Calculated properties

rhombohedral MgSnBr$_6$ (R$\bar{3}$) / SevenNet-0 (machine-learned potential) / bulk modulus 19 GPa
hexagonal CsPbSb (P6$_3$mc) / vdW-DF-C09 / bulk modulus 23 GPa
monoclinic FrAg$_2$CuS$_2$ (C2/m) / GGA-PBEsol / bulk modulus 15 GPa
tetragonal Pt$_8$Zr (I4/mmm) / GGA-PBEsol / bulk modulus 268 GPa
Zr3SnN (Cmcm) / GGA-PBEsol / bulk modulus 146 GPa
rhombohedral ZrSe$_2$ (R$\bar{3}$m) / DFT-LDA / bulk modulus 36 GPa
triclinic C$_{22}$H$_{12}$Se$_4$ (P$\bar{1}$) / rVV10 / bulk modulus 16 GPa
monoclinic C$_4$H$_6$Se$_4$ (P2$_1$/c), with the lattice vectors of C$_4$H$_6$S$_4$ / rVV10 / bulk modulus 30 GPa
trigonal Pt$_2$Cu$_4$Al$_9$ (P$\bar{3}$m1) / EAM (force field) (remark: doubtful: it relaxed to a cell whose proportions differ from the given one's by over 8%) / bulk modulus 87 GPa
orthorhombic BaScAgTe$_3$ (Cmcm) / GGA-PBEsol / bulk modulus 43 GPa
tetragonal CaNb$_2$In$_4$ (I4/mmm) / HISS / bulk modulus 98 GPa
orthorhombic ZrCoNi (Cmcm) / MACE-MPA-0 (machine-learned potential) / bulk modulus 159 GPa
monoclinic C$_9$H$_3$Br$_2$NO$_2$S (C2/c) / rVV10 / bulk modulus 14 GPa
WCo7 (Fm-3m) / r²SCAN / bulk modulus 238 GPa
monoclinic CrIrZn$_4$ (C2/m) / PET-OMat-S (machine-learned potential) (remark: not the ground state) / bulk modulus 180 GPa
Hf4FeCu3 (P4/mmm) / r²SCAN / bulk modulus 140 GPa
rhombohedral Li$_2$TeI$_6$ (R$\bar{3}$) / optB88-vdW / bulk modulus 15 GPa
Y2CoPtGa4Al8 (I4/mmm) / SevenNet-l3i5 (machine-learned potential) / bulk modulus 91 GPa
tetragonal LaAu$_4$Zn$_3$ (P4/mmm) / GGA-PBEsol / bulk modulus 95 GPa
monoclinic La$_2$NSF (C2/m) / PET-MAD-S 1.6 (machine-learned potential) / bulk modulus 56 GPa
tetragonal LiNaAl$_2$Se$_4$ (I$\bar{4}$2m) / r²SCAN / bulk modulus 41 GPa
monoclinic HfZrSeS$_5$ (Pm) / rev-vdW-DF2 / bulk modulus 41 GPa
monoclinic Co$_2$Ir$_2$CuRu$_2$ (Pm) / SevenNet-l3i5 (machine-learned potential) / bulk modulus 230 GPa
hexagonal TiFeGe (P6$_3$/mmc) / MACE-MPA-0 (machine-learned potential) / bulk modulus 155 GPa
monoclinic HgSnSTe (P2/m) / PET-OMAD-S (machine-learned potential) / bulk modulus 54 GPa
rhombohedral BaIn$_2$SnO$_6$ (R$\bar{3}$), with the lattice vectors of SrIn$_2$SnO$_6$ / SevenNet-0 (machine-learned potential) / bulk modulus 120 GPa
tetragonal TaCuGa$_2$ (P4/mmm) / GGA-PBEsol / bulk modulus 162 GPa
monoclinic Cr$_2$Ta$_2$C$_3$ (C2/m) / MACE-MPA-0 (machine-learned potential) / bulk modulus 256 GPa
Al5Sc3 (Cmmm) / PET-OMAD-S (machine-learned potential) / bulk modulus 66 GPa
trigonal YScAu$_2$Si$_2$ (P3m1) / PET-MAD-S 1.6 (machine-learned potential) / bulk modulus 103 GPa
monoclinic Ag$_2$MgSnSTe$_3$ (Cc) / GGA-PBEsol / bulk modulus 42 GPa
trigonal Cd$_2$SSe (P3m1) / r²SCAN / bulk modulus 56 GPa